Formula	Symmetry	System	Theory	Remark	Net magnetic moment [μB/atom]
tetragonal neodymium manganese rhenium germanide Nd2MnReGe2	P-4m2	-	PBEsol	-	1.7
trigonal Mn2Co3In intermetallic	P-3m1	-	PBEsol	-	1.3
orthorhombic iron aluminum germanide FeAlGe	Pnma	-	TPSS	-	0.3
ReF6	R-3	at 1 GPa	HSE06+D3(BJ)	-	0.1
orthorhombic Fe13Ni intermetallic	Amm2	-	r2SCAN	doubtful: it relaxed to a cell whose proportions differ from the given one's by over 8%	2.7
cubic praseodymium gallium oxide PrGaO3	Pm-3m	-	r2SCAN	-	0.4
cubic NpAl3 intermetallic	Pm-3m	-	LDA+SOC	not the ground state	0.8
tetragonal Co4IrAl5 intermetallic	P4/mmm	-	PBEsol	doubtful	0.0
monoclinic Gd2Si2O7	C2/m	-	PBEsol	-	1.3
cubic PuRu intermetallic	Pm-3m	-	AM05	doubtful	2.1
Ca2MnSe3	Cmcm	spins ferromagnetic	MGGAC	-	0.8
rhombohedral Fe2Rh2Pd3 intermetallic	R3m	-	HSE06	-	1.3